| compound | symmetry | functional | result |
|---|---|---|---|
| Cu₃Sc₂AlO₆ | C2/m | PET-MAD-S 1.6 (machine-learned potential) | Voigt–Reuss–Hill shear modulus 58.68 GPa; VRH Young's modulus 156.2 GPa; highest zone-center phonon frequency of the computed cell 702.2 cm-1; mixing energy relative to CuAlO₂ and CuScO₂ in the R3̄m structure 33.42 meV/atom; Voigt-Reuss-Hill Poisson ratio ν_VRH 0.331; polycrystalline longitudinal elastic wave velocity v_l 6.996 km s⁻¹ |
| SrPbAlTaO₆ | F4̄3m | MACE-MPA-0 (machine-learned potential) | Voigt–Reuss–Hill shear modulus 89.52 GPa; VRH Young's modulus 227.0 GPa; highest zone-center phonon frequency of the computed cell 781.9 cm-1; Voigt-Reuss-Hill Poisson ratio ν_VRH 0.268; polycrystalline longitudinal elastic wave velocity v_l 5.932 km s⁻¹; v_t (polycrystal) 3.340 km s⁻¹ |
| CsRbAl₂S₄ | C2 | PET-MAD-S 1.6 (machine-learned potential) | Voigt–Reuss–Hill shear modulus 9.09 GPa; VRH Young's modulus 23.17 GPa; highest zone-center phonon frequency of the computed cell 523.0 cm-1; Voigt-Reuss-Hill Poisson ratio ν_VRH 0.275; polycrystalline longitudinal elastic wave velocity v_l 3.251 km s⁻¹; v_t (polycrystal) 1.812 km s⁻¹ |
| VRuTaO6 | P42nm | MACE-MPA-0 (machine-learned potential) | Voigt–Reuss–Hill shear modulus 75.59 GPa; VRH Young's modulus 201.2 GPa; elastic stiffness constant C11 250.3 GPa; elastic stiffness constant C12 189.8 GPa; elastic stiffness constant C13 150.9 GPa; elastic stiffness constant C33 296.6 GPa |